Computed values

Calculations on the La_Hf–Y_Hf center in ferroelectric orthorhombic HfO2 (charge -1, spin 1/2, about C1 symmetry, nucleus: Hf with 7 O at 2.03 to 2.27 Å, 2.06 Å from the atom with the most spin) with r2SCAN on HSE06 geometries (remark: this charge is never the stable one; the electron may be partly the host's own) yield a net spin within the atom's Voronoi cell of -0.014 electrons.